Calculated properties

Task: estimate the DFT (r2SCAN) result for Pd3Pb2Te [#63].
Answer: magnetic moment 0.00 μB/atom

Task: estimate the r2SCAN+U result for Nd4NiMn3O12 [P-1] (remark: 4f moments left out).
Answer: magnetic moment 0.65 μB/atom

Q: What does DFT (r2SCAN) give for MgIn7Si4F24 [P-43m]?
A: The magnetic moment is 0.00 μB/atom.

Task: estimate the DFT (r2SCAN) result for AgAl5Se8 [#216].
Answer: magnetic moment 0.00 μB/atom

Q: What does DFT (r2SCAN) give for Ce3AlC [#221]?
A: The magnetic moment is 0.49 μB/atom.

Q: What does DFT (r2SCAN) give for LaAg4Zn2 [#139]?
A: The magnetic moment is 0.00 μB/atom.

Q: What does r2SCAN+rVV10 give for K3Ag4Te4 [#217]?
A: The magnetic moment is 0.00 μB/atom.

Task: estimate the r2SCAN+rVV10 result for SrScPt [P4/nmm].
Answer: magnetic moment 0.00 μB/atom

Task: estimate the DFT (r2SCAN) result for TiW8 [#148].
Answer: magnetic moment 0.00 μB/atom

Q: What does r2SCAN+rVV10 give for KPb2(CO3)2F [P63/mmc]?
A: The magnetic moment is 0.00 μB/atom.

Task: estimate the r2SCAN+rVV10 result for Ag3InCl8 [C2/m] (remark: the magnetic order is undecided).
Answer: magnetic moment 0.17 μB/atom

Q: What does r2SCANh give for CaZn15Ta8N24 [P1]?
A: The magnetic moment is 0.00 μB/atom.